crystal; space group; case; theory; remark; result
RhAl; Pm-3m, no. 221; 0.2 at.% excess Al; r²SCAN + transition-state theory with r²SCAN vibrations; "this method missed its lab check on diffusion in compounds; a lower path may exist"; "local Arrhenius slope at 300 °C, as an activation energy, of the net-transport (not tracer) diffusivity of Al 3.89 eV; log₁₀ of the Al diffusivity for net mass transport (not the tracer diffusivity) in cm²/s at 100 °C -54.0; log₁₀ of the Al diffusivity for net mass transport (not the tracer diffusivity) in cm²/s at 300 °C -35.6; log₁₀ of the Al diffusivity for net mass transport (not the tracer diffusivity) in cm²/s at 400 °C -30.5; D_0 of Al for net transport (not tracer diffusion) 0.04 cm²/s; diffusion activation volume of Al, net mass transport rather than tracer 1.71 atomic volumes"
Al3Ta; I4/mmm; stoichiometric crystal, D022 structure; PBEsol + transition-state theory with r²SCAN vibrations; "the same calculation in r2SCAN missed its lab check on diffusion in compounds; a lower path may exist"; "E_a(Al, ∥ c, 300 °C) for net transport, non-tracer 2.86 eV; lg D of Al parallel to c at 100 °C, mass-transport diffusivity rather than tracer diffusivity, D in cm² s⁻¹ -39.7; lg D of Al parallel to c at 300 °C, mass-transport diffusivity rather than tracer diffusivity, D in cm² s⁻¹ -26.2; lg D of Al parallel to c at 400 °C, mass-transport diffusivity rather than tracer diffusivity, D in cm² s⁻¹ -22.5"
Al₅W; P6₃22, no. 182; 0.2 at.% excess W; PBEsol + transition-state theory with r²SCAN vibrations; "the same calculation in r2SCAN missed its lab check on diffusion in compounds; a lower path may exist"; "E_a(Al, ∥ c, 300 °C) for net transport, non-tracer 1.93 eV; lg D of Al parallel to c at 100 °C, mass-transport diffusivity rather than tracer diffusivity, D in cm² s⁻¹ -27.7; lg D of Al parallel to c at 300 °C, mass-transport diffusivity rather than tracer diffusivity, D in cm² s⁻¹ -18.7; lg D of Al parallel to c at 400 °C, mass-transport diffusivity rather than tracer diffusivity, D in cm² s⁻¹ -16.2"
Al5Mo; R-3c; 0.2 at.% excess Mo; PBEsol + transition-state theory with r²SCAN vibrations; "the same calculation in r2SCAN missed its lab check on diffusion in compounds; a lower path may exist"; "Arrhenius activation energy of the basal-plane mass-transport diffusion coefficient of Al (not the tracer coefficient) at 300 °C 1.01 eV; base-10 logarithm of the in-plane (basal) diffusion coefficient of Al for net transport rather than tracer motion, in cm²/s, at 100 °C -16.1; base-10 logarithm of the in-plane (basal) diffusion coefficient of Al for net transport rather than tracer motion, in cm²/s, at 300 °C -11.4; base-10 logarithm of the in-plane (basal) diffusion coefficient of Al for net transport rather than tracer motion, in cm²/s, at 400 °C -10.0"
Al₃Lu; Pm-3m, no. 221; 0.2 at.% excess Lu; PBEsol + transition-state theory with r²SCAN vibrations; "the same calculation in r2SCAN missed its lab check on diffusion in compounds; a lower path may exist"; "local Arrhenius slope at 300 °C, as an activation energy, of the net-transport (not tracer) diffusivity of Al 1.75 eV; log₁₀ of the Al diffusivity for net mass transport (not the tracer diffusivity) in cm²/s at 100 °C -26.1; log₁₀ of the Al diffusivity for net mass transport (not the tracer diffusivity) in cm²/s at 300 °C -17.9; log₁₀ of the Al diffusivity for net mass transport (not the tracer diffusivity) in cm²/s at 400 °C -15.6"
Pt₂Al₃; P-3m1, no. 164; stoichiometric crystal; RPBE + transition-state theory with r²SCAN vibrations; "the same calculation in r2SCAN missed its lab check on diffusion in compounds; a lower path may exist"; "E_a(Al, ∥ c, 300 °C) for net transport, non-tracer 1.91 eV; lg D of Al parallel to c at 100 °C, mass-transport diffusivity rather than tracer diffusivity, D in cm² s⁻¹ -27.3; lg D of Al parallel to c at 300 °C, mass-transport diffusivity rather than tracer diffusivity, D in cm² s⁻¹ -18.4; lg D of Al parallel to c at 400 °C, mass-transport diffusivity rather than tracer diffusivity, D in cm² s⁻¹ -15.9"
Al2Ti; Cmmm; 0.2 at.% excess Ti, with the a axis shorter than b; RPBE + transition-state theory with r²SCAN vibrations; "the same calculation in r2SCAN missed its lab check on diffusion in compounds; a lower path may exist"; "-d ln D/d(1/k_BT) at 300 °C, D being the net-transport (not tracer) diffusivity of Al along b 2.72 eV; log10 of the mass-transport (non-tracer) diffusion coefficient of Al along the b axis in cm²/s at 100 °C -38.3; log10 of the mass-transport (non-tracer) diffusion coefficient of Al along the b axis in cm²/s at 300 °C -25.4; log10 of the mass-transport (non-tracer) diffusion coefficient of Al along the b axis in cm²/s at 400 °C -21.9"
ZrAl; Cmcm; stoichiometric crystal; RPBE + transition-state theory with r²SCAN vibrations; "the same calculation in r2SCAN missed its lab check on diffusion in compounds; a lower path may exist"; "E_a(Al, ∥ c, 300 °C) for net transport, non-tracer 2.94 eV; lg D of Al parallel to c at 100 °C, mass-transport diffusivity rather than tracer diffusivity, D in cm² s⁻¹ -40.8; lg D of Al parallel to c at 300 °C, mass-transport diffusivity rather than tracer diffusivity, D in cm² s⁻¹ -26.9; lg D of Al parallel to c at 400 °C, mass-transport diffusivity rather than tracer diffusivity, D in cm² s⁻¹ -23.1"